Computed values

formula & case & theory & remark & ⁷¹Ga NMR quadrupolar coupling parameter C_Q [MHz] & ηQ \\
\hline
amorphous mixed oxide of indium, gallium and zinc in the atomic proportions 1:3:2 & Ga atom (bonded to 4 O at 1.81 to 1.88 Å) (the lower in coupling of 2 such), defect-free, quenched sample 7 & r²SCAN & such values missed their lab check; a learned potential made the glass & -12.5 & 0.43 \\